Computed values

Compound & Symmetry & System & Functional & Remark & Result \\
\hline
gaseous Zr(OH)3 & - & name: trihydroxozirconium & binary-encounter-Bethe (BEB) theory on Hartree-Fock orbitals with an ωB97M-V threshold & not checked against measurements; Hartree-Fock's electronic state may differ from DFT's & electron-impact total ionization cross section (TICS) at 50 eV 8.94 Å²; electron-impact total ionization cross section (TICS) at 70 eV 9.75 Å²; electron-impact total ionization cross section (TICS) at 100 eV 9.82 Å²; electron-impact total ionization cross section (TICS) at 200 eV 8.25 Å²; electron-impact total ionization cross section (TICS) at 500 eV 5.08 Å²; electron-impact total ionization cross section (TICS) at 1000 eV 3.14 Å² \\
elementary step CH$_{3}$CH$_{2}$CH$_{3}$* → CH$_{3}$CH$_{2}$CH$_{2}$* + H* on Si-terminated MoSi$_{2}$(10$\bar{1}$1) (hexagonal phase) & - & - & optB88-vdW//rev-vdW-DF2 & the same calculation in rev-vdW-DF2 missed its lab check & reaction barrier measured from the adsorbed reactant 1.54 eV; transition-state energy relative to the gas-phase reactant 1.13 eV \\
bare RuAl(110) & - & P atom (bonded to 3 Cl, and to Ru of the surface) of intact adsorbed PCl3, coverage 1.00 per nm² & r²SCAN ΔSCF on r²SCAN+rVV10 geometries & not checked against measurements; at best metastable, as a reacted form is lower & XPS chemical shift of P 2p3/2 vs. P bonded to 3 Cl in PCl$_{3}$(g) (adsorbate-free surface work function added) -3.56 eV; initial-state (IS) shift of the P 2p3/2 core-electron binding energy from that of P attached to 3 Cl in gaseous PCl$_{3}$, corrected by adding the adsorbate-free surface's work function 0.05 eV; relaxation contribution to the P 2p3/2 chemical shift relative to P bonded to 3 Cl in the free PCl$_{3}$ molecule, after addition of the adsorbate-free substrate's work function -3.61 eV \\
clean (110) surface of In$_{0.5}$Ga$_{0.5}$As & - & etch step HBr(g) → Br (on 1 Ga) + H (on 1 As) (HBr splitting its H-Br bond, starting over Ga and As), lateral cell area of 1.46 nm² & rev-vdW-DF2//r²SCAN+rVV10 & not checked against measurements; the alloy is an ordered stand-in & initial-state adsorption energy E$_{ads}$ (negative values indicate binding) -0.31 eV; product energy with respect to the separated reactants -1.12 eV; energy of reaction ΔE$_{r}$ for the same dissociation to the most energetically favorable product found (referenced to separated reactants, bonding not necessarily as written) -1.27 eV \\
Y-O bond breaking by HF(aq) plus H$_{3}$O⁺(aq) in Y$_{2}$O$_{3}$ modeled as an Y(OH)F(H$_{2}$O)-OY(OH)$_{2}$(H$_{2}$O) cluster & - & 3 extra explicit H2O, [preassociated etchant] = 1 M, via initial coordination of the entering group to the metal & ωB97M-V/C-PCM//B3LYP-D4 & this method missed its lab check; rough, as its top isn't a saddle; the metal has fewer neighbors than in many solids, so may react far more easily than its film; the metal may hold too few waters; ωB97M-V's barriers on metals are below measured ones; forms with a further bridge, which can be much lower, were left out & Δ‡G at 25 °C (greatest increase from the reactants or any preceding local minimum) 71.2 kJ mol⁻¹; log10 of the pseudo-first-order Eyring rate constant per bond in s⁻¹ at 25 °C and 1 mol/L preassociated etchant 0.3 \\
otherwise H-terminated Si(111) & - & reaction H2O(g) → OH* + H* (dissociative adsorption) at two neighbouring top atoms (bare Si and bare Si), 1.15 nm² slab cell & RPBE//r²SCAN+rVV10 & r2SCAN+rVV10 missed its lab check on barriers; a lower path may exist & activation barrier from the adsorbed state 0.07 eV; transition state energy with respect to the isolated reactants -0.43 eV; ΔE‡_rev 2.06 eV \\
a-SiO$_{2}$ (4.1 OH/nm²) & - & reaction Mo(CO)6 → Mo(CO)5* + CO at a full inhibitor layer of 1,3-dimethylimidazol-2-ylidene (bound by IMe + H* → C5H9N2*; 0.7 per nm²), surface cell area 1.45 nm², p = 10 Pa & transition-state theory on ωB97M-V//r²SCAN+rVV10 & not checked against measurements; one patch of a glass that a learned potential made; the slab has a lower form; with estimated vibrations & E$_{A}$ (Arrhenius) for volatile product desorption at 250 °C 0.12 eV; log10(k$_{des}$/s⁻¹) of the gaseous product at 250 °C 12.4 \\
bare NiSi(010), in the setting Pnma, whose b is the shortest axis & - & surface Si atom (bonded to 4 Ni, and to B of the adsorbate; 0.1 Å above the adsorbate-free surface's top heavy atom) beside reacted BCl3 (split into BCl2 (on Ni and Si) and Cl (on Si)), coverage 0.89 per nm² & r²SCAN+rVV10 & the thin slab distorts; the surface is metastable, as it has a lower form; other products may be lower & d$_{min}$(Si–Ni) 2.31 Å; d$_{max}$(Si–Ni) 2.42 Å; surface–adsorbate Si–B bond length 2.10 Å \\
an isolated pair of neutral Be and Hg atoms & - & lowest electronic state found, relative to the separate atoms & scalar-relativistic ωB97M-V & not checked against measurements & interaction potential at an internuclear distance of 0.15 Å 9240.4 eV; interaction potential at an internuclear distance of 0.2 Å 5122.6 eV; interaction potential at an internuclear distance of 0.25 Å 3162.1 eV; interaction potential at an internuclear distance of 0.3 Å 2088.8 eV; interaction potential at an internuclear distance of 0.35 Å 1429.1 eV; interaction potential at an internuclear distance of 0.4 Å 1002.9 eV \\
a-Ta$_{2}$O$_{5}$ (4.7 OH/nm²) & - & reaction [C4H9S]* + Ru(tmm)(CO)3 → [C4H9S]Ru(tmm)(CO)2* + CO (Ru(tmm)(CO)3 = tricarbonyl(trimethylenemethane)ruthenium) at a full inhibitor layer of butanethiol (bound by BuSH + OH* → C4H9S* + H2O; 3.1 per nm²), lateral cell area: 1.27 nm² & r²SCAN+rVV10 & an unconfirmed saddle; one patch of a glass that a learned potential made; the slab has a lower form & Bader charge of the reacting S atom at the transition state -0.58 e; Bader charge of the reacting Ru atom at the transition state 0.84 e; Bader charge of the reacting C atom at the transition state 1.17 e \\
amorphous InGaZnO_x (In/Ga/Zn molar ratio 4/2/3) & - & Ga atom (bonded to 5 O at 1.88 to 2.04 Å), defect-free, melt-quenched sample 4 & LAK on r²SCAN geometries & such values missed their lab check; a learned potential made the glass & C_Q(⁷¹Ga) 9.5 MHz \\
a-HfO$_{2}$/1L-MoS$_{2}$ heterostructure & - & O atom (bonded to 1 H at 0.96 Å and 3 Hf at 2.17 to 2.61 Å; 1.3 Å into the amorphous HfO2 from the interface) in a stack & PBEsol ΔSCF on HSE06+D3(BJ) geometries & atoms' shifts narrowly missed their lab check; one small model of the interface & O 1s XPS peak shift towards higher binding energy from the average position inside the amorphous HfO$_{2}$ 1.07 eV; O 1s binding-energy shift in the initial-state approximation, referenced to the mean line inside the amorphous HfO$_{2}$ layer 0.52 eV; ΔBE(O 1s) from final-state screening (vs. a-HfO$_{2}$ interior average) 0.55 eV \\
amorphous indium zinc oxide with an atomic In:Zn ratio of 1:3 & - & O atom (bonded to 2 In and 2 Zn; 3.97 Å from the defect) at interstitial H (charge -1; as a hydroxyl; nearest metals Zn at 2.4 Å, In at 2.5 Å, Zn at 2.6 Å, In at 2.6 Å and Zn at 2.8 Å) & HSE06 on r²SCAN geometries & such values missed their lab check; a learned potential made the glass; metals trap two of the electrons, and in HSE06 such forms are almost never as stable as charge +1; includes a lasting rearrangement of the glass & oxygen-17 quadrupolar coupling C_Q 3.01 MHz \\
breaking of the Si-O bond in a cluster model of SiO$_{2}$, Si(OSiH$_{3}$)(OH)$_{2}$-OSiH$_{3}$, on reaction with H$_{3}$PO$_{4}$ in the aqueous phase & - & associative pathway, 3 additional explicit waters, etchant concentration 1 mol/L & ωB97M-V/SMD//B3LYP-D4 & this method missed its lab check & in vacuo electronic energy contribution to the free energy of activation at 25 °C -67.2 kJ mol⁻¹; continuum solvation contribution to the Gibbs energy of activation at 25 °C 60.1 kJ mol⁻¹; ZPE correction to the activation free energy at 25 °C 9.0 kJ mol⁻¹; finite-temperature enthalpy correction to the Gibbs free energy barrier (without ZPVE) at 25 °C -7.8 kJ mol⁻¹; entropy term (-TΔS) of the free energy barrier at 25 °C 75.2 kJ mol⁻¹ \\
monoclinic HfO2 & P21/c & C on O's site next to interstitial H, charge +3, at a 3-fold site of O, C1 symmetry, local vibrational mode: the highest of 5, mainly a stretch of C-H & PBEsol at r²SCAN's lattice & - & ω$_{harm}$ 3032 cm^-1 \\
zincblende InP & - & boron interstitial migration, path: the lowest for long-range travel, charge +1 & HSE06 & - & E$_{m}$ 0.90 eV \\